Zn6Zr2Mg [P6/mmm, hexagonal] by DFT-r2SCAN (remark: metallic, and in good metals electrons carry most of the heat) => K/μ 1.56, longitudinal wave speed c_L 5.23 km/s, transverse sound velocity 3.07 km/s, mean sound velocity v_m 3.40 km/s, T_D 395 K, lower limit of lattice thermal conductivity 0.96 W/mK
NiMo2WB3 [Cmcm, orthorhombic] by DFT-r2SCAN (remark: metallic, and in good metals electrons carry most of the heat) => K/μ 1.60, longitudinal wave speed c_L 7.47 km/s, transverse sound velocity 4.36 km/s, mean sound velocity v_m 4.84 km/s, T_D 663 K, lower limit of lattice thermal conductivity 1.9 W/mK
WTaSe4 [P-6m2, hexagonal] by r2SCAN+rVV10 (remark: metallic, and in good metals electrons carry most of the heat) => K/μ 1.71, longitudinal wave speed c_L 3.15 km/s, transverse sound velocity 1.81 km/s, mean sound velocity v_m 2.01 km/s, T_D 215 K, lower limit of lattice thermal conductivity 0.49 W/mK
wurtz-stannite GaCd2AgSe4 by r2SCAN+rVV10 => K/μ 3.68, longitudinal wave speed c_L 3.69 km/s, transverse sound velocity 1.65 km/s, mean sound velocity v_m 1.86 km/s, T_D 186 K, lower limit of lattice thermal conductivity 0.44 W/mK
Fe2Y3Si3 [Cmcm, orthorhombic] by DFT-r2SCAN (remark: metallic, and in good metals electrons carry most of the heat) => K/μ 1.35, longitudinal wave speed c_L 6.02 km/s, transverse sound velocity 3.67 km/s, mean sound velocity v_m 4.06 km/s, T_D 454 K, lower limit of lattice thermal conductivity 1.0 W/mK
chalcopyrite ZnGeSb2 by r2SCAN+rVV10 => K/μ 1.72, longitudinal wave speed c_L 4.17 km/s, transverse sound velocity 2.39 km/s, mean sound velocity v_m 2.65 km/s, T_D 260 K, lower limit of lattice thermal conductivity 0.54 W/mK
SnLaCa2N [P4/mmm, tetragonal] by DFT-r2SCAN (remark: metallic, and in good metals electrons carry most of the heat) => K/μ 1.26, longitudinal wave speed c_L 5.35 km/s, transverse sound velocity 3.32 km/s, mean sound velocity v_m 3.66 km/s, T_D 375 K, lower limit of lattice thermal conductivity 0.79 W/mK
Sc2YAs3 [P-3m1, trigonal] by DFT-r2SCAN (remark: metallic, and in good metals electrons carry most of the heat) => K/μ 1.49, longitudinal wave speed c_L 5.70 km/s, transverse sound velocity 3.39 km/s, mean sound velocity v_m 3.76 km/s, T_D 400 K, lower limit of lattice thermal conductivity 0.89 W/mK
NiMn2Hf3 [P4/mmm, tetragonal] by DFT-r2SCAN (remark: metallic, and in good metals electrons carry most of the heat) => K/μ 2.33, longitudinal wave speed c_L 4.60 km/s, transverse sound velocity 2.40 km/s, mean sound velocity v_m 2.69 km/s, T_D 320 K, lower limit of lattice thermal conductivity 0.84 W/mK
SnSc4SiC2 [P-6m2, hexagonal] by DFT-r2SCAN (remark: metallic, and in good metals electrons carry most of the heat) => K/μ 1.42, longitudinal wave speed c_L 6.97 km/s, transverse sound velocity 4.20 km/s, mean sound velocity v_m 4.65 km/s, T_D 535 K, lower limit of lattice thermal conductivity 1.3 W/mK
CuH4P2O6 [P2_1/c, monoclinic] by DFT-r2SCAN => K/μ 1.78, longitudinal wave speed c_L 4.33 km/s, transverse sound velocity 2.45 km/s, mean sound velocity v_m 2.73 km/s, T_D 370 K, lower limit of lattice thermal conductivity 1.1 W/mK
MgV4O8F4 [P1] by r2SCAN+U => K/μ 1.42, longitudinal wave speed c_L 5.63 km/s, transverse sound velocity 3.39 km/s, mean sound velocity v_m 3.75 km/s, T_D 483 K, lower limit of lattice thermal conductivity 1.3 W/mK